Simulation summary

Mg2CdZn2S5 (magnesium cadmium zinc sulfide) (I-4m2) was studied in LDA, where its C13 equals 61.22 GPa, its C33 equals 90.20 GPa, its C44 equals 28.67 GPa, its Voigt-Reuss-Hill Poisson ratio ν_VRH equals 0.360, its longitudinal sound speed in the polycrystalline material equals 5.292 km s⁻¹ and its transverse wave speed c_T in a polycrystalline solid equals 2.478 km s⁻¹.
ordered Ge0.1Si0.9 (I-4) was studied in GFN1-xTB (tight binding), where its C13 equals 59.99 GPa, its C33 equals 126.7 GPa, its C44 equals 56.01 GPa, its Voigt-Reuss-Hill Poisson ratio ν_VRH equals 0.267, its Vickers hardness (empirical model) equals 6.864 GPa and its longitudinal sound speed in the polycrystalline material equals 7.666 km s⁻¹.